Formula & Symmetry & Case & Functional & Remark & Result \\
\hline
Zr-Al compound ZrAl$_{3}$ & I4/mmm, tetragonal & (110) cleavage, D0₂₃ structure, cleavage through one atomic plane with its atoms split between the two halves, Al outermost on both sides & r2SCAN meta-GGA & not checked against measurements; r2SCAN probably overstates the clean faces' magnetism; this cut was chosen for its relaxed work, and a flat one may break fewer bonds & unrelaxed cleavage energy (total for both faces) 3.82 J/m^2; critical cleavage stress σ$_{c}$ for rigid separation 24.4 GPa; separation δ at maximum traction 0.66 Å; ideal work of separation per severed bond (no relaxation) 0.48 eV \\
CdTe (cadmium telluride) & F$\bar{4}$3m, cubic & (100) cleavage, interlayer spacing 1.64 Å at the cut, Te termination on one face and Cd on the other & r2SCAN+rVV10 on r2SCAN geometries & not checked against measurements; may depend on the slab's thickness & unrelaxed cleavage energy (total for both faces) 2.48 J/m^2 \\